DFT results

| Compound | Symmetry | Case | Theory | Shear modulus G [GPa] | Young's modulus (Y) [GPa] |
|---|---|---|---|---|---|
| cubic Ca4Al6O12Te | I-43m, cubic | - | DFT (r2SCAN) | 31 | 83 |
| orthorhombic DyMnOs | Imma, orthorhombic | - | DFT (r2SCAN) | 54 | 143 |
| trigonal Bi4Sb2Se9 | P-3m1, trigonal | - | r2SCAN+rVV10 | 21 | 53 |
| monoclinic Zr5S2 | C2/c, monoclinic | - | r2SCAN+rVV10 | 48 | 128 |
| monoclinic Sc2Zr3Ge4 | P2_1/c, monoclinic | - | DFT (r2SCAN) | 62 | 158 |
| KSbO2 | C2/c | - | DFT (r2SCAN) | 18 | 46 |
| hexagonal ReGa2 | P6_222, hexagonal | no spin | DFT (r2SCAN) | 106 | 269 |
| triclinic tin dithiocyanate | P-1, triclinic | - | r2SCAN+rVV10 | 8 | 21 |
| orthorhombic Nd4ZnTe3 | Cmmm, orthorhombic | - | r2SCAN+rVV10 | 31 | 78 |
| hexagonal Hf4NbN5 | P-6m2, hexagonal | - | DFT (r2SCAN) | 170 | 425 |
| tetragonal Y2RuAg | P4/mmm, tetragonal | - | DFT (r2SCAN) | 36 | 95 |
| trigonal FeCo3Al2 | P-3m1, trigonal | - | DFT (r2SCAN) | 117 | 292 |
| orthorhombic Mg6PtAg5 | Cmmm, orthorhombic | - | DFT (r2SCAN) | 32 | 85 |
| tetragonal ZrTaN | P4/nmm, tetragonal | - | DFT (r2SCAN) | 108 | 279 |
| monoclinic TaV5C6 | C2/m, monoclinic | - | DFT (PBEsol) | 221 | 542 |
| Co3Al3Si4 | Im-3m | - | DFT (r2SCAN) | 62 | 166 |
| ScAl2Ge2 | P-3m1 | - | DFT (PBEsol) | 34 | 90 |
| monoclinic Ca6Pd5 | C2/m, monoclinic | - | DFT (r2SCAN) | 16 | 43 |
| triclinic Ge2Te3 | P-1, triclinic | - | DFT (r2SCAN) | 5 | 13 |
| tetragonal RbLiZn2O3 | P4_2/mnm, tetragonal | - | DFT (r2SCAN) | 38 | 98 |
| Heusler LiNi2Ge | Fm-3m | - | DFT (r2SCAN) | 45 | 122 |
| tetragonal La2ScSi2 | P4/mbm, tetragonal | - | DFT (r2SCAN) | 48 | 118 |
| tetragonal Hg2GeTe4 | I-42m, tetragonal | - | r2SCAN+rVV10 | 12 | 32 |
| monoclinic Ga2Al3O8 | C2/m, monoclinic | - | DFT (PBEsol) | 79 | 207 |
| rhombohedral Tm6WO12 | R-3, rhombohedral | - | r2SCAN+rVV10 | 81 | 211 |
| Ta4NiGe | P4/mcc | - | DFT (r2SCAN) | 128 | 323 |
| tetragonal Mn7GeN2 | P4/mmm, tetragonal | - | DFT (r2SCAN) | 65 | 163 |
| tetragonal ZrZn2Ga | P4/mmm, tetragonal | - | DFT (r2SCAN) | 75 | 184 |
| monoclinic Rb4OsO4 | C2/m, monoclinic | - | DFT (r2SCAN) | 15 | 39 |
| orthorhombic Sc3Ni | Pnma, orthorhombic | - | DFT (r2SCAN) | 26 | 70 |
| rhombohedral Zr3TiN4 | R-3m, rhombohedral | - | DFT (PBEsol) | 166 | 415 |
| D019 Fe3Sn | P63/mmc | - | DFT (r2SCAN) | 52 | 136 |